Simulation summary

layered hexagonal (held flat) Al0.67Sc0.33N with Ga on 16.7% of the cation sites, clamped to the wurtzite phase's (0001) plane at -2% biaxial strain, one quasi-random Al24Sc16Ga8N48 cell | r2SCAN+rVV10 | mean net Bader charge of Al 2.51 e | mean net Bader charge of Sc 1.85 e | mean net Bader charge of Ga 1.68 e | mean net Bader charge of N -2.15 e
scandium-doped AlN, rocksalt phase, doping level 8.33% of cation sites, stress-free, one quasi-random Al44Sc4N48 cell | r2SCAN+rVV10 | mean net Bader charge of Al 2.54 e | mean net Bader charge of Sc 1.89 e | mean net Bader charge of N -2.49 e
wurtzite AlN with Sc on 20.8% of the cation sites, stress-free, one quasi-random Al38Sc10N48 cell | r2SCAN+rVV10 | mean net Bader charge of Al 2.50 e | mean net Bader charge of Sc 1.89 e | mean net Bader charge of N -2.37 e
In-doped layered hexagonal AlN (41.7% of cation sites, layers held flat), stress-free, one quasi-random Al28In20N48 cell | r2SCAN+rVV10 | mean net Bader charge of Al 2.50 e | mean net Bader charge of In 1.63 e | mean net Bader charge of N -2.14 e
w-AlN:Lu with Lu at 8.33% of cation sites, (0001) film at -3% biaxial strain, one quasi-random Al44Lu4N48 cell | r2SCAN+rVV10 | mean net Bader charge of Al 2.50 e | mean net Bader charge of Lu 1.91 e | mean net Bader charge of N -2.45 e
(Ca, Si) co-doped layered hexagonal AlN with 4.17% Ca and 4.17% Si on the cation sites, layers held flat, stress-free, one quasi-random Al44Ca2Si2N48 cell | r2SCAN+rVV10 | mean net Bader charge of Al 2.52 e | mean net Bader charge of Ca 1.37 e | mean net Bader charge of Si 3.14 e | mean net Bader charge of N -2.50 e
zinc blende Al0.67Sc0.33N with Mg on 2.08% of the cation sites and Ti on 2.08% of the cation sites, stress-free, one quasi-random Al30Sc16TiMgN48 cell | r2SCAN+rVV10 | mean net Bader charge of Al 2.48 e | mean net Bader charge of Sc 1.86 e | mean net Bader charge of Mg 1.69 e | mean net Bader charge of Ti 2.02 e | mean net Bader charge of N -2.25 e
w-Al0.83Sc0.17N:Gd with Gd at 12.5% of cation sites, stress-free, one quasi-random Al34Sc8Gd6N48 cell | r2SCAN+rVV10 | mean net Bader charge of Al 2.49 e | mean net Bader charge of Gd 1.86 e | mean net Bader charge of Sc 1.88 e | mean net Bader charge of N -2.31 e